DFT results

compound  symmetry  case  theory  result
TiNb2Co2NiSi3  Pnma  (110) surface, no spin  r²SCAN  E_surf 2.8 J/m2
orthorhombic Ta3Pd6Hg2  Immm  -  r2SCAN+rVV10  density 14.59 g/cm^3; E_hull (compound itself excluded from the hull) 48 meV/atom; cohesion energy 5.17 eV/atom; electronic density of states at the Fermi level N(EF) 0.46 per eV per atom
orthorhombic ScTi2N3  Immm  -  r²SCAN  density 5.05 g/cm^3; E_hull (compound itself excluded from the hull) 18 meV/atom; cohesion energy 6.63 eV/atom; electronic density of states at the Fermi level N(EF) 0.34 per eV per atom
monoclinic TiGe2F8  P21/c  -  derived from HSE06, and from the study of self-trapping (r2SCAN+rVV10, with the carrier's self-interaction removed), with any spin-orbit correction  calculated Eg (incl. any SOC shift) − STH level depth 0.94 eV
trigonal PbCd7Cl12F6  P312  -  r²SCAN  electronic dielectric permittivity εel (r2SCAN meta-GGA) 3.23
Lu4Al2C5  P-1  -  r²SCAN  V/N 14 Å³/atom
monoclinic K2CuHgInS4  C2/c  -  r²SCAN  shear modulus G 9 GPa; Young modulus 23 GPa
orthorhombic SmAlO3  Pnma  ion: Cu, by: interstitial, directions: 1  a search for hops corrected in HSE06 (with a learned potential, which alone relaxed some or all structures)  HSE06 diffusion barrier for interstitial copper along the most favourable path 0.79 eV
orthorhombic RbCu2I3  Pnma  -  r2SCAN+rVV10  bulk modulus K 18 GPa
tetragonal NaSrPd4Si4  P4/mmm  (001) slab, sites: 2  RPA, on RPBE's structures  hydrogen adsorption energy in the random phase approximation -0.16 eV; adsorption energy of CO in the random phase approximation -0.07 eV; RPA adsorption energy of H relative to that of CO -0.09 eV
monoclinic Y2Be2O5  C2/c  -  r²SCAN  magnetic moment per atom 0.0 μ_B/atom
orthorhombic Ta7WGe16  P222  -  r²SCAN  density 11.18 g/cm^3; E_hull (compound itself excluded from the hull) 106 meV/atom; electronic density of states at the Fermi level N(EF) 0.31 per eV per atom